{"formula": "silicon vacancy (V_Si) near the interface of SiO2 with (110)-oriented Si0.75Ge0.25 coherently strained to silicon", "case": "0.8 Å inside Si0.75Ge0.25 measured from interface 2, 1 O + 3 Si first neighbours, Fermi energy at the top of the Si0.75Ge0.25 valence band, μ_Si referenced to Si", "xc": "HISS", "remark": "one site in one model; includes a wider rearrangement of the stack; not checked against measurements", "formation energy (q = -1) [eV]": 3.76}
{"formula": "bare cubic TaN(100), distorted", "case": "C atom (bonded to H, 2 C and Pt) of intact adsorbed Pt(MeCp)Me3, coverage 0.65 per nm²", "xc": "PBEsol ΔSCF on r2SCAN+rVV10 geometries", "remark": "not checked against measurements; the thin slab distorts; the surface is metastable, as it has a lower form; partly dissociated, with a bond stretched by over 18%; the slab is probably too thin, so it may be 0.4 eV off", "core-level C 1s binding-energy shift (relative to C bonded to H, 2 C and Pt in gaseous Pt(MeCp)Me3, 1.42, 1.43 and 2.33 Å from its heavy neighbours, after adding the adsorbate-free surface's work function) [eV]": -1.75}
{"formula": "alpha-GaN", "case": "complex of Ca at the Ga position and Zn at the Ga position, charge -1, spin 1/2, about Cs symmetry, nucleus: Ga with 4 N at 1.91 to 1.96 Å, 3.42 Å from the atom with the most spin, mean of 2 alike", "xc": "HSE06", "⁶⁹Ga nuclear quadrupole coupling eQV_zz/h [MHz]": -11.8, "electric field gradient asymmetry parameter": 0.62, "Voronoi atomic spin population ρ [electrons]": -0.002, "p-projected spin magnetization within the atom's PAW sphere [electrons]": -0.001}
{"formula": "a-InZnO (In:Zn = 2:1)", "case": "O atom (of a hydroxyl; neighbours Zn at 1.96 Å (which has 4 O), In at 2.12 Å (6 O); H at 0.990 Å; 0.99 Å from the defect) at interstitial H (charge -1; as a hydroxyl; nearest metals In at 2.5 Å, Zn at 2.5 Å, In at 2.6 Å, In at 2.7 Å and In at 3.0 Å)", "xc": "HSE06 ΔSCF on r2SCAN geometries", "remark": "a learned potential made the glass; it may ionize in a larger cell; metals trap two of the electrons, and in HSE06 such forms are almost never as stable as charge +1; without the cell's charged background, about 0.2 eV higher per unit of positive charge", "O 1s core-level shift (CLS) from the mean O binding energy in the pristine film [eV]": 0.42}
{"formula": "α-Al2O3", "case": "Ag interstitial defect, energetically preferred configuration in each charge state", "xc": "r²SCAN", "remark": "the same atoms are lower as another defect; the supercell may bias an open shell's anisotropy; not checked against measurements", "biaxial strain coefficient of the formation energy ((001) plane, tensile strain positive) in charge state +3, Fermi energy at the valence-band maximum [meV/%]": -135, "dE^f/dε under [100] uniaxial tension, charge state +3, EF = EV [meV/%]": -48}
{"formula": "reaction Ni(CH2CHCH2)(Cp)* → Ni(cyclo[CCHCHCHCH])(CH2CHCH2)* + H* on Ni-terminated δ-Ni2Si(100) (axes b < a < c) precovered with 7.6 H per nm²", "case": "slab area 1.05 × 10⁻¹⁴ cm² per cell", "xc": "optB88-vdW//rev-vdW-DF2", "remark": "the same calculation in rev-vdW-DF2 missed its lab check on clean surfaces' barriers; the layer rearranges into a higher form than its reference, and a lower one may exist; an adsorbate's ring lies on the surface, and has nearly left its metal; DFT didn't follow the whole path", "activation barrier relative to the adsorbed reactant [eV]": 1.31}
{"formula": "Rh interstitial in a-Hf2Si2O5N2", "case": "charge state 0, averaged over cells", "xc": "r²SCAN", "remark": "a learned potential made the glass", "Rh Bader charge, initial configuration of migration [e]": 0.03, "net spin moment at the initial site of the migration path [μ_B]": 1, "NN distance of Rh (initial state, IS, of the migration path) [Å]": 2.12, "E_strain of the glass (initial state of migration) [eV]": 0.99}
{"formula": "amorphous Ga-Zn oxide (Ga:Zn = 5:1)", "case": "O atom (bonded to 3 Ga at 1.87 to 1.89 Å), defect-free, quenched sample 7", "xc": "r2SCAN with semicore states", "remark": "such values missed their lab check; a learned potential made the glass", "oxygen-17 quadrupolar coupling C_Q [MHz]": 5.87}
{"formula": "a-InGaZnO (In:Ga:Zn = 2:1:2)", "case": "O atom (bonded to 4 Zn; 3.50 Å from the defect) at an O vacancy holding one H (charge +1; as H on metal; the missing O was bonded to 1 Ga and 3 Zn; nearest metals Zn at 2.0 Å, Zn at 2.2 Å, Ga at 2.3 Å, Zn at 2.7 Å and Zn at 3.3 Å)", "xc": "r²SCAN", "remark": "not checked against measurements; a learned potential made the glass; without the cell's charged background, about 0.2 eV higher per unit of positive charge; with the core hole its sign may differ", "initial-state ΔBE(O 1s) vs. the O mean in the defect-free film [eV]": 0.38, "initial-state O 1s core-level shift (CLS) from the same atom's binding energy in the pristine structure [eV]": 0.23}
{"formula": "C-type Y2O3", "case": "Fe at the Y position, charge +2, spin 3/2, on the Y site with 6 O at a mean 2.28 Å, about S6 symmetry, nucleus: Fe with 6 O at 1.94 Å, part of the defect and with the most spin", "xc": "PBEsol on HSE06 geometries", "remark": "transition-metal guests' couplings missed their lab check; the orbital term is left out, and may be large", "isotropic component of the ⁵⁷Fe A tensor [MHz]": -14.1, "anisotropic ⁵⁷Fe hyperfine coupling constant b (A∥ = a + 2b) [MHz]": 0.45}
{"formula": "Sn-O bond-breaking step in wet etching of a tin-oxo resist by aqueous HCl (cluster model Sn(CH3)(OH)2-OSn(OH)2CH3)", "case": "3 extra explicit H2O, [etchant] = 1 M (pre-associated), not the lowest path found, metal first coordinates the incoming group", "xc": "ωB97M-V/C-PCM//B3LYP-D4", "remark": "this method missed its lab check; the vibrations don't confirm a saddle; the metal has fewer neighbors than in many solids, so may react far more easily than its film; the metal may hold too few waters; ωB97M-V's barriers on metals are below measured ones; forms with a further bridge, which can be much lower, were left out", "Gibbs free energy barrier at 25 °C (largest rise from the reactants or any preceding minimum) [kJ mol⁻¹]": 25.6}
{"formula": "a 4-atom Co cluster on α-cristobalite SiO2(101) with 2.4 OSiMe3 and 2.4 OH per nm²", "case": "lowest flat-lying form", "xc": "r2SCAN+rVV10", "remark": "may include a change of the surface itself; an atom lies within the surface; the flat form isn't level", "minimum Co–Co distance within the cluster [Å]": 2.24, "nearest-neighbour distance to surface H [Å]": 1.79, "overall charge state of the cluster from Bader charge analysis [e]": 0.26, "Hirshfeld-partitioned net spin moment on the supported cluster [μ_B]": 7.9, "energy to detach the cluster from the support with its shape held frozen (positive if bound) [eV]": 1.56}